Simulation summary

| Formula | Space group | Case | Functional | Remark | Average electron effective mass [m_e] | expt. |
|---|---|---|---|---|---|---|
| willemite-II trisilicon tetranitride | - | ε<sub>biax</sub> = -4.5% in the (110) plane, all other strains zero | GLLB-SC | - | 0.62 | Si3N4 (amorphous): electron mass 0.5 m_e (film, approximate value) |
| GeSiAs<sub>2</sub>O | Cc, monoclinic | - | PBEsol | - | 0.34 | - |
| PbAs<sub>2</sub>Se<sub>2</sub>Te<sub>2</sub> | R-3m, rhombohedral | - | PBE+rVV10L | doubtful: the gap is so narrow that the bands may be inverted | 0.08 | - |
| Al6PAs3Sb2 | Pmm2 | - | r²SCAN | - | 0.38 | - |
| cubic barium titanium oxide | - | - | r²SCAN | - | 0.64 | BaTiO3 (P4mm): electron mass 6.5 m_e (n-type) |
| Ta<sub>2</sub>O<sub>5</sub> (tantalum(V) oxide) | Pmm2, orthorhombic | (001) plane strained biaxially by +2.4% | PBEsol | - | 0.54 | - |
| GeSi<sub>7</sub>C<sub>8</sub> | P3m1, trigonal | under uniaxial strain of -0.75% in the [0001] direction | PBE | - | 0.36 | - |
| NaLaHfSnO6 | I-4 | +0.8% uniaxial strain along [110] | r²SCAN | - | 0.91 | - |
| lead zinc iodide (PbZnI₄) | P3m1, no. 156 | using the PbCdI₄ cell parameters | optB88-vdW+U | - | 0.54 | - |
| HgAlGaS<sub>4</sub> | P2, monoclinic | - | PBEsol | - | 0.22 | - |
| PbHgSe2 | R3m | - | r2SCAN+D3(BJ) | - | 0.61 | - |
| reidite (zirconium orthosilicate) | - | (100) plane strained biaxially by -1% | r²SCAN | doubtful | 3.80 | - |
| TiSi<sub>2</sub>GeO<sub>8</sub> | P-1, triclinic | under 12 GPa | PBEsol | doubtful | 2.02 | - |
| CdZnIn4O8 | F-43m | -0.75% uniaxial strain along [001] | r²SCAN | - | 0.20 | - |
| ordered Ga₀.₂₅In₀.₂₅Al₀.₅N | P4/mmm | at a pressure of 8 GPa | revPBE | - | 0.28 | - |
| Na<sub>2</sub>SnMoO<sub>6</sub> | R-3, rhombohedral | - | PBE | - | 0.55 | - |
| HfSnO<sub>4</sub> | Cmmm, orthorhombic | under uniaxial strain of +2% in the [010] direction | PBEsol | - | 0.33 | - |
| SiCO4 | Cmmm | - | rev-vdW-DF2 | - | 0.44 | - |
| Mg<sub>3</sub>CdZn<sub>2</sub>O<sub>6</sub> | Cm, monoclinic | under uniaxial strain of +3% in the [010] direction | LDA | - | 0.23 | - |
| BaSnPCl | R3m, rhombohedral | - | revTPSS | - | 0.49 | - |
| Cs<sub>2</sub>YAgF<sub>6</sub> | Fm-3m, cubic | (110) plane strained biaxially by +3% | WC | - | 0.51 | - |
| Ga<sub>4</sub>Te<sub>2</sub>SeS | P3m1, trigonal | - | PBEsol+D3(BJ) | - | 0.11 | - |
| Pb<sub>4</sub>S<sub>2</sub>SeTe | Pm, monoclinic | - | LDA | doubtful | 1.03 | - |
| Sn<sub>2</sub>HfS<sub>6</sub> | P-3m1, trigonal | ε<sub>biax</sub> = -3% in the (0001) plane, all other strains zero | PBEsol | - | 0.47 | - |
| Th<sub>2</sub>N<sub>2</sub>BrCl | P2<sub>1</sub>/m, monoclinic | ε<sub>biax</sub> = +3% in the (001) plane, all other strains zero | r²SCAN | - | 0.83 | - |
| MgZn<sub>2</sub>O<sub>3</sub> | P3m1, trigonal | (0001) plane strained biaxially by +1.5% | PBE | - | 0.21 | - |
| NaLiS<sub>2</sub> | P3m1, trigonal | - | r²SCAN | - | 0.52 | - |
| LaSbSc<sub>2</sub>O<sub>6</sub> | R32, rhombohedral | under 4 GPa | r²SCAN | - | 0.45 | - |
| Y2ScInN4 | Cm | - | r²SCAN | - | 0.39 | - |
| HfZrTi2O8 | Pm | - | GLLB-SC | - | 1.36 | - |
| CaH4ZnO4 | - | sheet, +1% biaxial strain in its plane | rev-vdW-DF2 | - | 0.47 | - |
| LaBiIn<sub>2</sub>O<sub>6</sub> | R32, rhombohedral | - | r²SCAN | - | 0.65 | - |